DFT results

Formula, Symmetry, Case, Theory, Remark, Result, expt.
Sn3Ge2C, I-4m2, [001] axis strained uniaxially by -1%, OFR2, -, N(E) within ~0.2 eV of EF 0.132 states/eV per atom, -
PdAlTe4, C2/m, -, PET-OMAD-S (machine-learned potential), -, atomic volume 25.1 Å3/atom, -
TiRhCuSi2, I-4m2, on the lattice of ZrRhCuSi2, GGA-PBEsol, -, "N(E) within ~0.2 eV of EF 0.574 states/eV per atom; directionally averaged bare plasma frequency 3.139 eV; in-plane Drude plasma frequency 3.074 eV; Drude plasma frequency for light polarized along c 3.264 eV; ρ0λ averaged over transport directions 16.33 10⁻¹⁶ Ω m²; bulk resistivity × MFP, basal plane 16.66 10⁻¹⁶ Ω m²", -
WSn, I4/mmm, -, HISS, -, calculated band gap 0.00 eV, -
GeC7, P-43m, -, GGA-PBEsol, -, atomic volume 7.1 Å3/atom, -
gallium orthotantalate (GaTaO4), I4_1md, -, HSE, -, enthalpy of formation -2.53 eV atom⁻¹, -
SrMgPd2Zn, I-4m2, -, GGA-PBEsol, -, enthalpy of formation -0.53 eV atom⁻¹, -
CsMgAgS2, Cmme, -, AM05, -, ΘD (elastic) 175.4 K, -
C54 titanium disilicide, -, (100) in-plane biaxial strain of +1.6%, LDA, -, calculated band gap 0.00 eV, "unstrained TiSi2 (face-centred orthorhombic, Fddd): band gap = 0 eV (a metal, no gap)"
SrBi2O4, C2/m, "(100)-plane biaxial strain: +1.5%, cell clamped out of plane", r2SCAN+D3(BJ), without LO-TO splitting, ω_max(Γ) 681 cm^-1, -
InGaBP3, P6_3mc, -, GAM, -, calculated minimum direct band gap 0.266 eV, -
PtTiGa, P63/mmc, -, rev-vdW-DF2, -, N(E) within ~0.2 eV of EF 1.048 states/eV per atom, -